Computed values

RPBE//rev-vdW-DF2 run on reaction RuF* + H* → Ru* + HF* on Ru/Si-terminated CsCl-type RuSi(110) (remark: the saddle is only one stage's, and another may be higher; DFT didn't follow the whole path; the top lies below the separated reactants or products) finished: activation barrier from the separately adsorbed reactants = 0.79 eV
collision-limit rate theory on r²SCAN-D4//ωB97X-D3(BJ) run on homogeneous gas reaction TiCl3 + H → TiCl2 + HCl (abstraction by H) (remark: not checked against measurements; no saddle was found, and the real rate may be far lower; one step's saddle wasn't found in DFT) finished: log10 of an upper bound on the rate constant in cm³ molecule⁻¹ s⁻¹ (100 °C, high-pressure limit) = -11.5, log10 of an upper bound on the rate constant in cm³ molecule⁻¹ s⁻¹ (200 °C, high-pressure limit) = -10.7, log10 of an upper bound on the rate constant in cm³ molecule⁻¹ s⁻¹ (300 °C, high-pressure limit) = -10.2, log10 of an upper bound on the rate constant in cm³ molecule⁻¹ s⁻¹ (400 °C, high-pressure limit) = -9.8
HSE06 run on alpha-quartz SiO2, defect pair of gallium on the silicon site and carbon on the silicon site, charge 0, spin 1/2, about C1 symmetry, nucleus: O with 2 Si at 1.60 to 1.62 Å, 2.58 Å from the atom with the most spin finished: net p spin on the atom (in its PAW sphere) = 0.042 electrons
r²SCAN+rVV10//rev-vdW-DF2 run on MoCp(CO)2 adsorbed on Mo(111) (remark: the same calculation in rev-vdW-DF2 missed its lab check) finished: formation energy (against Mo(s), CH4(g), H2O(g) and H2(g)) = 6.18 eV
RPBE on r²SCAN+rVV10 geometries run on one Rh atom on free-standing pristine monolayer InSe (remark: not checked against measurements; a trap on the path costs more to leave) finished: barrier to pass through the sheet from where it lands = 0.61 eV
LC-ωPBE-D3(BJ)/SMD//B3LYP-D4 with no outer waters and a literature proton hydration energy run on aqueous half-reaction [Cu(CH4N2O)(H2O)5]²⁺ + e⁻ ⇌ [Cu(CH4N2O)(H2O)2]⁺ + 3 H2O, ligand, in any protonation state: urea (remark: the same calculation in ωB97M-V/SMD missed its lab check; the method's mean absolute error on like measurements is 0.44 V) finished: standard reduction potential vs SHE = 0.77 V
rev-vdW-DF2 run on TaCl5(ads) on nitrogen-terminated ε-TaN(10-11) finished: zero-point energy change on adsorption = 0.02 eV, net Bader charge on the adsorbate = -0.85 e, work function change on adsorption (one adsorbate per 1.12 nm²) = 0.40 eV, highest harmonic wavenumber of the adsorbate = 365 cm-1
r²SCAN ΔSCF on r²SCAN+rVV10 geometries run on hydroxylated monoclinic ZrO2(001) surface (7.5 bridging OH/nm²), surface O atom (bonded to 3 Zr; 1.8 Å below the surface's top heavy atom; one of 4 alike) (remark: its lab check passed, but had no case like this) finished: core-level O 1s binding energy (from the vacuum level, calibrated to one measured line) = 534.93 eV, core-level O 1s binding-energy shift (relative to the substrate's own line) = -0.09 eV, initial-state part of the O 1s shift (relative to the substrate's own line) = -0.23 eV, final-state (screening) part of the O 1s shift (relative to the substrate's own line) = 0.14 eV
r²SCAN on r²SCAN+rVV10 geometries run on La2O3(0001) (hexagonal phase, clean surface), surface O atom (bonded to 2 La, and to Hf of the adsorbate; 0.9 Å above the adsorbate-free surface's top heavy atom) beside the adsorbed product of the step HfCl4 → HfCl3* + Cl*, adsorbed at an areal density of 0.83/nm² (remark: the product may have lower forms) finished: Bader charge of O (ground state) = -1.29 e
HSE06 on r²SCAN geometries run on amorphous InGaZnO4 quenched at 270 K/ps, Zn atom (bonded to 3 O; 2.93 Å from the defect) at an O vacancy holding two H (charge +2; as one H on metal and a hydroxyl; the missing O was bonded to 2 In and 1 Ga; nearest metals Ga at 1.8 Å, In at 2.4 Å, Zn at 2.9 Å, In at 3.0 Å and In at 3.7 Å) (remark: such values missed their lab check; a learned potential made the glass) finished: quadrupole coupling C_Q of ⁶⁷Zn = 53.1 MHz
r²SCAN+rVV10//rev-vdW-DF2 run on gaseous GaC5Cl2H11O2 in the saturated vapor over solid Ga2(mmp)2Cl4, molecular crystal, space group P21/c, 2 formula units per primitive cell (remark: the same calculation in rev-vdW-DF2 missed its lab check on differences between like compounds; melting and decomposition are ignored) finished: mole fraction (at the temperature where the vapor pressure is 1 Torr) = 0.0073
harmonic transition-state theory on optB88-vdW//rev-vdW-DF2 run on the reaction cyclo[CCH(O)CHCHCHCH]* → CHCHCHCHCCHO* on Ir(211) (remark: the same calculation in rev-vdW-DF2 missed its lab check on barriers) finished: log10 of the forward rate constant in s⁻¹ (200 °C) = 8.8, log10 of the forward rate constant in s⁻¹ (300 °C) = 9.7, log10 of the forward rate constant in s⁻¹ (400 °C) = 10.4, log10 of the backward rate constant in s⁻¹ (300 °C) = -0.3
r²SCAN+rVV10 run on 2H-MoSe2 [P63/mmc], indium on the molybdenum site (remark: this charge state isn't settled) finished: Bader charge of the In atom (defect charge 0) = 1.17 e, Bader charge of the In atom (defect charge -1) = 1.18 e
LDA run on rutile TiO2 with 1 Ti replaced by Mg and 1 oxygen vacancy in a supercell of 12 formula units, lowest arrangement found, stress-free, space group Pm, the ideal rutile cell's axes a ≤ b, single domain at 0 K and fixed strain (remark: the same calculation in r2SCAN+rVV10 missed its lab check; the cell is polar, so this may be a frozen ferroelectric's response; undoped rutile TiO2 comes out much too soft) finished: lowest principal static permittivity = 92.4, middle principal static permittivity = 112, highest principal static permittivity = 259
HISS run on monoclinic HfO2 [P21/c], interstitial Mo, net spin 2 μB at charge +2 and 1 μB at charge +1, in a metastable form at charge +1 finished: mass-weighted displacement ΔQ between the charge states (+2/+1) = 2.24 amu^½ Å, largest displacement of an atom between the charge states (+2/+1) = 0.09 Å
LAK on r²SCAN geometries run on amorphous mixed oxide of indium, gallium and zinc in the atomic proportions 1:1:4, H atom (neighbours Zn at 1.80 Å (which has 3 O), Zn at 1.83 Å (3 O), Zn at 1.99 Å (3 O); nearest O at 2.68 and 2.71 Å; H at 2.27 Å) at an O vacancy holding two H (charge +1; as two H on metals; the missing O was bonded to 1 In and 3 Zn; nearest metals Zn at 1.8 Å, Zn at 1.9 Å, Zn at 2.1 Å, In at 2.6 Å and Ga at 3.2 Å) (remark: a learned potential made the glass; this form is never the stable one in HSE06) finished: isotropic ¹H hyperfine coupling = 264 MHz, principal ¹H hyperfine value (smallest in size) = 261 MHz, principal ¹H hyperfine value (middle in size) = 262 MHz, principal ¹H hyperfine value (largest in size) = 268 MHz
HSE06 run on B3 AlP, tin on the phosphorus site (remark: not checked against measurements) finished: zero phonon line (hole capture at charge -1) = 1.23 eV, relaxation energy (hole capture at charge -1) = 0.29 eV, mean phonon energy (hole capture at charge -1) = 43 meV, lower bound on the Huang Rhys factor (hole capture at charge -1) = 6.8, classical barrier to nonradiative capture (hole capture at charge -1) = 0.75 eV, emission peak if radiative (hole capture at charge -1) = 0.94 eV
a mean-field microkinetic model on RPBE//rev-vdW-DF2 (worse than guessing on published processes) run on three-step thermal ALD of NiAl from successive exposures of Al/Ni-terminated NiAl(110) to [Ni(iPr-dad)2], Al(CH3)2Cl and H2, doses: 10 Pa for 2 s then 100 Pa for 10 s then 100 Pa for 10 s, with 5 s purges, iPr-dad: 1,4-diisopropyl-1,4-diazabutadiene (remark: this model missed its lab check; the model has no sink for the precursor's carbon, so any that stays limits growth; no growth of NiAl; that may be false, as this functional puts deposition too far uphill) finished: net Al growth per cycle (100 °C) = 0.00 atoms/nm², net Ni growth per cycle (100 °C) = 0.00 atoms/nm², net Al growth per cycle (400 °C) = 0.00 atoms/nm², net Ni growth per cycle (400 °C) = 0.00 atoms/nm²
PW6B95-D3(BJ)//ωB97X-D3(BJ) run on gas-phase reaction MoO2Br2 + cyclo[OSiH2OSiH2] → MoO2(OSiH2OSiH2Br)Br, second reactant: a molecular model of a siloxane ring of two Si; surface modeled: silica (remark: not checked against measurements) finished: reaction enthalpy at 298 K = -112.0 kJ/mol
transition-state theory on RPBE run on single cobalt adatom on cobalt (0001) with silver on a quarter of the top-layer lattice sites (remark: not checked against measurements; the added element's arrangement is assumed; the prefactor is assumed, and may be tenfold off) finished: rate per path of exchange with a surface atom (25 °C) = 5.4e-09 s⁻¹, rate per path of exchange with a surface atom (100 °C) = 8.9e-05 s⁻¹, rate per path of exchange with a surface atom (250 °C) = 5.8 s⁻¹, rate per path of exchange with a surface atom (400 °C) = 2700 s⁻¹
PBE0-D3(BJ) run on gaseous SnMe3(OAc) finished: dipole moment = 1.53 D, HOMO energy = -7.56 eV, computed HOMO-LUMO gap = 7.14 eV, zero-point energy = 418.4 kJ/mol, standard entropy at 298 K = 483 J/(mol K), harmonic wavenumber of the strongest infrared band = 1412 cm-1
HSE06 run on an adatom of In on free-standing monolayer 1T-HfS2 (remark: a carrier spreads over the cell; such sites, shapes and spins missed their lab check) finished: net spin moment (charge 0) = 1 μB, distance from the In atom to its nearest neighbour, S (charge 0) = 2.92 Å, height of the In atom above the sheet's outer atomic plane (charge 0) = 2.09 Å, Bader charge of the In atom (charge 0) = 0.77 e
r²SCAN on r²SCAN+rVV10 geometries run on bare, unpassivated (0001) surface of the α polymorph of Al2O3, F atom (bonded to C, and to Al of the surface) of intact adsorbed CF3COOH, adsorbed at an areal density of 0.73/nm² (remark: at best metastable, as a reacted form is lower; a bond of the surface opens) finished: Bader charge of F (ground state) = -0.69 e, Bader charge of F (with the core hole, counting its charge) = 0.02 e, adsorbate's gain of Bader electrons with the core hole (which overstates the charge transfer) = 0.16
ωB97M-V//ωB97X-D3(BJ) run on electron-induced dipolar dissociation of gaseous FeOCl into O⁻ and FeCl⁺ (remark: not checked against measurements; unsure, as CCSD(T) disagrees; a ground state's spin is unsure) finished: thermochemical threshold energy at 0 K = 10.78 eV